DFT results

TaCo₂As₂ in P-3m1, #164, on the lattice of TaCo2P2; optB86b-vdW; density of states N(E) averaged over approximately E_F ± 0.2 eV: 0.521 states/eV per atom
YCo3B2 in P6/mmm, at 20 GPa; LAK; density of states N(E) averaged over approximately E_F ± 0.2 eV: 0.468 states/eV per atom
CaScTiPt₂ in I-4m2, #119; PBEsol; ρ(300 K): 48 uOhm cm
Pd₄AuIn in C2/m, #12, at 3 GPa; HSE06; volume: 16 Å³/atom
LuCoPO in P4/nmm, #129, -0.75% biaxial strain in the (001) plane; r2SCAN; density of states N(E) averaged over approximately E_F ± 0.2 eV: 0.222 states/eV per atom; spin polarisation near the Fermi level: 36.79 %; maximum site-projected spin moment: 0.525 μ_B; strain energy per atom: 1.305 meV per atom; average in-plane normal stress (+ tensile, − compressive): -2.040 GPa
chalcopyrite-type zinc silicon phosphide, -3% uniaxial strain along [110]; r2SCAN; lowest Γ-point phonon frequency excluding acoustic modes (imaginary reported as negative): 107.9 1/cm; direction-averaged optical dielectric constant: 9.548; zero-frequency electronic refractive index (directional average): 3.090 [expt.: unstrained ZnSiP2 (I-42d): electronic permittivity 9.26 (in the basal plane, 300 K, infrared reflectivity), refractive index 3.31 (at 600 nm, in the basal plane, 300 K)]
Zn3PtSn8 in Pm-3m; HSE06; calculated electronic band gap: 0.0 eV
ordered Mg₀.₈Zn₀.₂S₀.₈Se₀.₂ in R3m, #160; AM05; hole conductivity effective mass (directional harmonic mean): 0.441 m₀
Ti₄C₂PS in P-6m2, #187; HSE06; calculated electronic band gap: 0.0 eV
LuRu2 in Fd-3m; SevenNet-l3i5 (machine-learned potential); enthalpy of formation: -0.4 eV/atom
Zn2STe in R3m; HSE06; calculated min. direct gap: 1.235 eV
MoRu₂ in I4/mmm, #139; HSE06; calculated electronic band gap: 0.0 eV
Cd4SnSe5 in Imm2; BEEF-vdW; volume: 32 Å³/atom
NbNiGe in P6₃mc, #186, on the lattice of ZrNiGe; MS-B86bl; density of states N(E) averaged over approximately E_F ± 0.2 eV: 0.672 states/eV per atom
ordered YHf₀.₇₅Zr₀.₂₅As in C2/m, #12; HISS; density of states N(E) averaged over approximately E_F ± 0.4 eV: 0.677 states/eV per atom
Sr₂MnO₃ in Immm, #71, +1% uniaxial strain along [010], other dimensions held; MS1; total magnetic moment per atom: 0.6 Bohr magnetons per atom
MgGa₂SiAs₄ in I-42m, #121; r2SCAN (remark: doubtful); direction-averaged optical dielectric constant: 10.33; average κ_L at 300 K: 21.85 W m-1 K-1; in-plane (⊥ c) lattice thermal conductivity at 300 K: 21.86 W m-1 K-1; lattice thermal conductivity in the c direction at 300 K: 21.84 W m-1 K-1; average κ_L at 300 K (isotopically pure): 22.13 W m-1 K-1; zero-frequency electronic refractive index (directional average): 3.215
Zr₅Sn in Cmmm, #65; r2SCAN; volume: 23 Å³/atom
HfMnAuRh in F-43m, #216; HSE06; lowest Γ-point phonon frequency excluding acoustic modes (imaginary reported as negative): 83.76 1/cm
YScGa₂ in Amm2, #38; PBEsol; isotropic aggregate V_S: 2.900 km s⁻¹; Debye temperature derived from elastic moduli: 345.8 K
AgCu₄ in I4/m, #87; HSE06; density of states N(E) averaged over approximately E_F ± 0.2 eV: 0.232 states/eV per atom
rutile-type iridium oxide, +2% uniaxial strain along [110], other dimensions held; r2SCAN; ρ(300 K): 10 uOhm cm [expt.: unstrained IrO2 (rutile, P42/mnm): resistivity 49 μΩ cm (300 K)]
ordered Cd₀.₅Zn₀.₅S in P3m1, #156; evGW@r2SCAN; calculated min. direct gap: 2.949 eV
AgPtSb in F-43m, #216, on the lattice of CuPtSb; r2SCAN (remark: doubtful); ρ(300 K): 35 uOhm cm